DFT results

- SrMgPt2Sn [I-4m2]: GGA-PBEsol B_0 91 GPa
- ZnAg2SnTe4 [I-42m]: GGA-PBEsol minimum optical phonon frequency ω_min at the Γ point (imaginary modes negative) 33.61 1/cm
- orthorhombic perovskite BaTiO3, +3.38% shear deformation between [100] and [001]: HSE06+BSE E_b^exc of the direct-exciton ground state 0.536 eV, energy of the lowest optically active exciton 3.785 eV, n at 589 nm including e–h interaction 2.390 [experiment: unstrained BaTiO3 (orthorhombic, Amm2): refractive index 2.395 (at 589 nm, least principal value)]
- NaIrS2 [R-3m]: LC-ωPBE average volume per atom 17.3 A^3/atom
- W2IrNi [Pmm2]: SevenNet-l3i5 (machine-learned potential) G_H 69.71 GPa, Hill Young's modulus E_H 193.5 GPa, Poisson's ratio ν_H in the Hill approximation 0.388, polycrystalline longitudinal elastic wave velocity v_l 4.612 km s⁻¹, isotropic aggregate V_S 1.975 km s⁻¹, Θ_D (elastic) 273.3 K
- Zr3TaC [Pm-3m]: SevenNet-l3i5 (machine-learned potential) minimum optical phonon frequency ω_min at the Γ point (imaginary modes negative) 70.12 1/cm
- ZrSn3S7Se [P3m1]: LDA theoretical energy band gap 0.50 eV
- TaNbCS2 [C2/m]: r2SCAN+D3(BJ) (remark: without LO-TO splitting) highest optical phonon frequency at Γ 616 1/cm
- Sr2CaGaN3 [P4/mmm], +5.4% shear strain between [110] and [001]: rev-vdW-DF2 minimum optical phonon frequency ω_min at the Γ point (imaginary modes negative) 71.63 1/cm
- ordered Mg0.5Zn0.5Se [R-3m]: LDA theoretical E_g^dir 0.495 eV
- HfZrGe [P4/nmm]: r2SCAN+SOC (remark: doubtful: it includes the strain energy of another functional's geometry) formation enthalpy -0.68 eV per atom
- Ca2RhNiZn [Imm2]: r2SCAN+rVV10 formation enthalpy -0.34 eV per atom
- VWPt6 [P-6m2]: mBEEF average volume per atom 14.4 A^3/atom
- ordered Sn0.75Si0.25O2 [C2]: vdW-DF-C09 (remark: doubtful: it includes the strain energy of another functional's geometry) formation enthalpy -1.56 eV per atom
- IrAgCu3 [Cm], under biaxial strain of +2.4% in the (001) plane: r²SCAN average volume per atom 13.7 A^3/atom
- Cu3CeBi2 [P-3m1]: GGA-PBEsol (remark: without LO-TO splitting) highest optical phonon frequency at Γ 155 1/cm
- Li2TiN2 [P-3m1], +2.4% [1-100] uniaxial strain, lateral dimensions fixed: LDA+U (remark: without LO-TO splitting) highest optical phonon frequency at Γ 684 1/cm
- Sc2ZnSb [Amm2], on the lattice of Y2ZnSb: rSCAN theoretical energy band gap 0.00 eV
- Mg3Ru [P63/mmc]: MACE-MPA-0 (machine-learned potential) formation enthalpy 0.00 eV per atom
- CaZrN2 [R-3m], at 12 GPa: GGA-PBEsol (remark: without LO-TO splitting) highest optical phonon frequency at Γ 643 1/cm
- SrPd2Sn2 [I4/mmm]: GGA-PBEsol average volume per atom 23.3 A^3/atom
- GeSe2 [P63mc], under biaxial strain of -1.5% in the (0001) plane: rVV10 minimum optical phonon frequency ω_min at the Γ point (imaginary modes negative) 24.05 1/cm
- NaK3TiS4 [P-43m]: GGA-PBEsol formation enthalpy -1.08 eV per atom
- Y2Pd2PBiO2 [P4mm]: HSE theoretical energy band gap 0.00 eV
- rock salt TiC [Fm-3m], uniaxially strained by -1% along [111]: TM electronic density of states near the Fermi level (within about 0.2 eV) 0.144 states/eV per atom, E(ε) − E(0) 1.305 meV per atom, σ (uniaxial, tension positive) -3.714 GPa
- Ba2Sc2AsP [Imma]: GGA-PBEsol B_0 25 GPa
- Cd2SO [P-4m2]: GGA-PBEsol theoretical energy band gap 0.00 eV
- LaPdCo4 [Cmmm]: GGA-PBEsol (remark: without LO-TO splitting) highest optical phonon frequency at Γ 297 1/cm
- TaMoPt2 [Pmmm]: HSE electronic density of states near the Fermi level (within about 0.2 eV) 0.521 states/eV per atom, average electron speed at the Fermi level 4.443 10⁵ m/s
- WMo3S8 [P-6m2]: HSE06+D3(BJ) (remark: without LO-TO splitting) highest optical phonon frequency at Γ 506 1/cm
- B19 TiPt [Pmma], under biaxial strain of +1% in the (001) plane: SCAN+rVV10 electronic density of states near the Fermi level (within about 0.2 eV) 0.804 states/eV per atom, average electron speed at the Fermi level 3.690 10⁵ m/s, E(ε) − E(0) 4.118 meV per atom, mean in-plane stress σ_∥ (positive = tensile) 4.007 GPa
- MoN2 [P63/mmc], at 20 GPa: GGA-PBEsol (remark: without LO-TO splitting) highest optical phonon frequency at Γ 1239 1/cm